{"formula": "rhombohedral Bi1 Li2 Nb1 O6", "sg": "#146", "xc": "revPBE", "theoretical smallest valence-to-conduction band gap at the same k-point [eV]": 1.091}